Simulation summary

Crystal; Symmetry; Case; Theory; Remark; Result
V_O + Cl near the interface of a-HfO2 on a-SiO2; -; in the amorphous HfO2, 2.7 Å away from interface 1; r2SCAN; "one site in one model; not checked against measurements"; "Eb(Cl) at constant q = +1 (vs. free Cl atom, Eb > 0 means bound) 3.47 eV; Eb(Cl) at constant q = 0 (vs. free Cl atom, Eb > 0 means bound) 3.40 eV; Cl binding energy with EF at the conduction band edge of a-HfO2 (free-atom reference, positive = bound) 4.20 eV"
monoclinic O2Zr; -; vacancy-tantalum pair (VO–TaZr), charge -3, on the O site with 3 Zr at 2.05 to 2.16 Å, atom: Ta with 4 O at 2.03 to 2.17 Å and 2 Zr at 2.77 to 2.83 Å, part of the defect; r2SCAN ΔSCF; "such values missed their lab check, which had only other elements; the frozen core may make Ta's shifts 10 to 20% too large"; initial-state contribution to the Ta 4f core-level shift relative to substitutional Ta on the Zr site in charge state +1 -4.11 eV
B diffusion into the Si-terminated NiSi2(111) surface; -; boron at 2.0 atoms per nm², moving from its lowest energy minimum at depths up to 2.58 Å to its lowest at depths of 2.58 to 5.16 Å; RPBE + harmonic transition-state theory on rescaled rev-vdW-DF2 geometries and vibrations; "not checked against measurements; a host atom moved far off its site; metastable, as a structure with a displaced host atom lies lower; a lower minimum on the outer side makes the barrier from there higher; the saddle leads to a state with a displaced host atom"; "log₁₀(k/s⁻¹) at 200 °C 4.2; log₁₀(k/s⁻¹) at 300 °C 5.8; log₁₀(k/s⁻¹) at 400 °C 6.8"
4H-SiC; P63mc; interstitial Mo, 4H polytype, charge +1, spin 1/2, about C3v symmetry; r2SCAN on HSE06 geometries; -; "total spin population on the C atoms 0.28 electrons; total spin population on the Mo atoms 0.58 electrons; total spin population on the Si atoms 0.14 electrons"
As vacancy near the interface of Al2O3 on an As-terminated GaAs(001) surface; -; 9.4 Å into the GaAs from interface 1, the upper As-terminated (001) face of GaAs against Al2O3, at a site bonded to 4 Ga; HISS; "one site in one model; the same calculation in HSE06 missed its lab check"; "energy of the +3/+1 transition level relative to the valence-band edge of GaAs 0.13 eV; energy of the +1/-1 transition level relative to the valence-band edge of GaAs 0.96 eV"
amorphous Ta2O5 with a surface OH density of 4.7 nm⁻²; -; "C atom (bonded to 3 H and Si; one of 3 alike) of intact adsorbed SiMe3(NMe2), θ = 0.79 nm⁻²"; r2SCAN+rVV10; "one small patch, and a learned potential made the glass; the surface is metastable, as it has a lower form; at best metastable, as a reacted form is lower"; "C-H bond distance 1.09 Å; C-Si bond distance 1.86 Å; height h above the top non-H atom of the adsorbate-free slab 0.4 Å"
theta-Al2O3; C2/m; Si on Al's site next to a vacancy of Al, charge -2, C2h symmetry; HSE06 at r2SCAN's lattice; -; average Si–O bond length over 2 bonds to the defect Si 1.739 Å
pristine (-111) facet of m-HfO2; -; one impact of a neutral 50 eV Xe atom, perpendicular incidence, aimed 0.1 Å off the highest Hf atom, path 1.69 Å from O (at the top) and 0.10 Å from Hf (0.9 Å below the top), substrate at 0 K, at maximum force on the projectile; r2SCAN molecular dynamics; one trajectory, not a mean; "projectile force F_proj 99.1 eV/Å; distance r from the incident particle to the nearest Hf atom 1.69 Å; height of the topmost host atom minus that of the projectile -0.65 Å; Ek(projectile) 8.95 eV"
carbon dangling bond (three silicon neighbors) with added bromine near the interface between SiO2 and the polar faces of 4H-SiC; -; 1.0 Å inside 4H-SiC from interface 2, SiO2/4H-SiC on the (000-1) C face; HISS; "one site in one model; the site was built around H, so may be tight; a lower structure may be missing; not checked against measurements"; "energy of the passivation reaction with atoms taken from or returned to Br2 molecules, for a Fermi level in the middle of the 4H-SiC band gap (negative when exothermic) 0.54 eV; passivation reaction energy (negative if exothermic) from HBr, releasing 1/2 H2, Fermi level at mid-gap of 4H-SiC 1.10 eV"
Cl-covered GaN(0001) having three Cl atoms for each four uppermost Ga; -; etch step *GaCl + HCl(g) → *GaCl-Cl + H (on 1 N), where Cl is shared with Ga and Ga (HCl splitting its H-Cl bond), initial Ga site coordination: 3 N at 1.94/1.95/1.97 Å + 1 Cl at 2.17 Å, A_cell = 1.05 nm²; RPBE//r2SCAN+rVV10; "not checked against measurements; the polar slab has an unscreened field"; "adsorption energy E_ads prior to reaction, with negative values for exothermic adsorption 0.05 eV; energy of reaction, separated reactants to product 2.03 eV"
step in which adsorbed RuCl4 and adsorbed AlH3 react to give adsorbed AlH3Cl and adsorbed RuCl3 on Al/Ru-terminated RuAl(110); -; -; harmonic transition-state theory on r2SCAN+rVV10//rev-vdW-DF2; "the same calculation in rev-vdW-DF2 missed its lab check on barriers; only an estimate, as no saddle converged; the slab's lower magnetic state isn't used; further bonds break past the saddle"; "log10 of the site-normalized forward rate constant in s⁻¹ at unit coverages, 200 °C 1.3; log10 of the site-normalized forward rate constant in s⁻¹ at unit coverages, 300 °C 3.3; log10 of the site-normalized forward rate constant in s⁻¹ at unit coverages, 400 °C 4.8; lg(k_rev/s⁻¹) at 300 °C, site-normalised, unit coverages 7.8"
Pb at the Σ3 (112)[1-10] symmetric tilt grain boundary in bcc Mo; -; one solute atom per 0.73 nm²; r2SCAN; only its sign was checked against measurements; "Rice-Wang ΔW_sep per solute, most favorable free-surface site on either side of the fracture (< 0 embrittling) -3.37 eV; W_sep(segregated) − W_sep(clean), solute at the lowest-energy site on either fracture surface -0.74 J/m^2"
F2 on hydroxylated bixbyite In2O3(111) with 3.4 bridging OH per nm²; -; molecularly adsorbed at 0.56 per nm²; r2SCAN+rVV10; "not checked against measurements; partly dissociated, with a bond stretched by over 18%; at best metastable, as a reacted form is lower in r2SCAN+rVV10"; E_ads (negative for stable adsorption) -0.70 eV
a free-standing (112) film of 8 cation layers cut from tetragonal (P42/nmc) Hf0.5Zr0.5O2; -; indexed on a 3.6 × 3.6 × 5.2 Å cell, Hf and Zr in alternate planes, with 1 NH3 taken up on each face per 37 Å² cell; LDA on r2SCAN+rVV10 geometries; "not checked against measurements; it may have no barrier to the lower form; only metastable"; "surface energy γ (mean of both faces, relative to the crystal and free NH3 at 0 K) 1.07 J/m^2; excess energy over the bulk monoclinic (P21/c) polymorph and free NH3 molecules at 0 K 390.4 meV per cation"
layered hexagonal ZnO co-doped with 4.17 cat% Na and 4.17 cat% Ga, held flat; -; stress-free, Zn44Na2Ga2O48 SQS supercell, one configuration; PBEsol; not checked against measurements; E − Ewz 109.2 meV per formula unit
CMo; No. 187; indium diffusion by exchange with a vacancy, C-site substitutional–vacancy pair, vacancy also on the C site; r2SCAN; "not checked against measurements; an upper bound; activation energies built on it missed their lab check"; "migration barrier within the (001) plane 2.62 eV; Em (3D), upper bound 4.44 eV; E_saddle,max (solute hops) − E_min (solute–vacancy pair) 2.00 eV"